Mo2Co3Al (Cmmm) by PBEsol -> volume 12.2 Å³ per atom
HfZrTaS6, sheet, +1.2% biaxial strain in its plane by AM05 -> density of states within about 0.2 eV of the Fermi level 0.341 states/eV per atom, energy relative to the unstrained cell 3.372 meV/atom, mean in-plane stress, positive in tension 1.196 N/m
ordered Ta<sub>0.5</sub>Nb<sub>0.5</sub>HfSe<sub>3</sub>Te (P3m1) by rVV10 -> theoretical band gap 0.00 eV
Sr<sub>3</sub>SiSe (Imma) by r²SCAN -> density 3.313 g/cm³, mean distance to the nearest neighbour 3.018 Å, lattice constant a 7.978 Å, lattice constant b 12.00 Å, lattice constant c 7.744 Å, mean distance from the Sr site to its first shell of neighbours 3.112 Å